First-principles data

According to DFT-HSE06, a nanosheet of trigonal PtS$_2$ (platinum sulfide) (space group P$\bar{3}$m1, #164) (4-layer stack) has a calculated smallest valence-to-conduction band gap at the same k-point of 1.620 eV.